{"compound": "a 3-atom Sn cluster on hydroxylated α-Al2O3(0001), with 15.3 bridging OH per nm²", "system": "lowest heaped or upright form", "method": "r²SCAN+rVV10", "shortest Sn-Sn distance within the cluster [Å]": 2.75, "shortest distance to a surface O atom [Å]": 2.38, "net Bader charge on the cluster [e]": 0.11, "net Hirshfeld spin moment on the cluster [μB]": 0.0, "adhesion energy against the free cluster frozen in this shape (positive if bound) [eV]": 1.59}
{"compound": "a 4-atom Sn cluster on bare TiN(100)", "system": "lowest heaped or upright form", "method": "r²SCAN+rVV10", "shortest Sn-Sn distance within the cluster [Å]": 2.80, "shortest distance to a surface N atom [Å]": 2.64, "net Bader charge on the cluster [e]": -0.68, "net Hirshfeld spin moment on the cluster [μB]": 0.0, "adhesion energy against the free cluster frozen in this shape (positive if bound) [eV]": 3.64}